Simulation summary

| compound | space group | system | method | remark | result |
|---|---|---|---|---|---|
| TiSe<sub>2</sub>O<sub>6</sub> | R3 | Bi-on-Ti substitution (BiTi), sublattice concentration 1/4 | LDA | doubtful | total spin magnetic moment of the cell 0.410 Bohr magnetons; maximum local spin moment 0.050 Bohr magnetons |
| Co<sub>2</sub>Pt<sub>2</sub>NiAl | C2/m | (010) facet, film 7.4 angstroms in thickness | vdW-DF-cx | - | computed band-gap energy 0.00 eV |
| MgZr<sub>5</sub>Zn<sub>4</sub> | P4/mmm | (101) facet, film 13.0 angstroms in thickness | PBEsol | - | vacuum work function 3.91 eV |
| Hf<sub>7</sub>TiC<sub>8</sub> | C2/m | Sc-on-Hf substitution (ScHf) (site 4 of 4), Sc doping level: 7.14% | BEEF-vdW | - | DOS near E<sub>F</sub> (about ±0.4 eV) 0.169 states/eV per atom |
| Zr3CoBi | P21/m | (100) surface, 13.5 Å film | PBEsol | - | computed band-gap energy 0.00 eV |
| Ag4Cu | Cmcm | (001) surface, 4.0 Å film | LDA | - | vacuum work function 4.63 eV |
| Mg<sub>4</sub>PdPtH<sub>8</sub> | Cmmm | - | SevenNet-0 (machine-learned potential) | - | E<sub>f</sub> -0.23 eV per atom |
| Ir<sub>2</sub>CuPd | F222 | - | PBEsol | doubtful | excess enthalpy over a mechanical mixture of I41/amd IrCu and I41/amd IrPd -28.81 meV/atom |
| CrPO<sub>5</sub> | P4/n | 2D form, 2 monolayers | HISS | - | computed band-gap energy 4.36 eV |
| Sc2As | P4/nmm | (001) surface, 7.4 Å film | vdW-DF-cx | - | DOS near E<sub>F</sub> (about ±0.2 eV) 0.984 states/eV per atom |
| SrAu3Ag2 | P6/mmm | neutral Au vacancy, 36-atom cell, from the pure elements | rev-vdW-DF2 | doubtful: it includes the strain energy of another functional's geometry | formation energy 1.04 eV |
| Ru4Rh3Ni | P-6m2 | (11-20) surface, 5.4 Å film | HSE06 | - | DOS near E<sub>F</sub> (about ±0.2 eV) 0.551 states/eV per atom; spin polarization around the Fermi energy -2.29 %; maximum local spin moment 1.763 Bohr magnetons |